DFT results

Q: What does MACE-MPA-0 (machine-learned potential) give for CrWN2 (space group P63/mmc)?
A: The volume is 9 Å³ per atom.

Task: estimate the rev-vdW-DF2 result for trigonal ZrCSi2Te8 (space group P3m1, No. 156).
Answer: volume 57 Å³ per atom

Q: What does PET-OMat-S (machine-learned potential) give for tetragonal Hf4NbN5 (space group I4/mmm, No. 139) (-2.4% biaxial strain in the (100) plane)?
A: The volume is 11 Å³ per atom.

Task: estimate the PBE+D3(BJ) result for trigonal ordered In0.75Ga0.25S (space group P3m1, No. 156).
Answer: volume 25 Å³ per atom